First-principles data

Task: estimate the PBEsol result for YCo2P2 (I4/mmm).
Answer: volume 13.4 Å3/atom

Q: What does PBEsol give for LaCuGe2 (R-3m)?
A: The volume is 19.7 Å3/atom.